Calculated properties

| Crystal | Symmetry | Case | Method | Result |
|---|---|---|---|---|
| parascandolaite (potassium trifluoromagnesate) | - | ε_biax = +0.5% in the (110) plane | GGA-PBE | strain energy 0.122 meV/atom; average in-plane stress (σ_xx + σ_yy)/2 (tensile > 0) 0.697 GPa |
| CsTlF3 | Pm-3m | - | GGA-PBE | formation energy from the elements -2.18 eV atom⁻¹ |